{"compound": "alpha-quartz GeO₂", "space_group": "P3₁21", "system": "Si–Hf complex (SiGe–HfGe), charge 0, C1 symmetry, local vibrational mode: the highest of 9", "method": "DFT-r2SCAN", "remark": "may lie within the host's longitudinal optical band", "squared amplitude of the normalised mass-weighted eigenvector on one O atom at a distance of 1.62 Å from the defect Si": 0.40, "mode kinetic energy fraction on the defect Si": 0.27, "squared amplitude of the normalised mass-weighted eigenvector on one O atom at a distance of 1.61 Å from the defect Si": 0.18, "angle between the c axis and the displacement of the defect Si atom [degrees]": 62}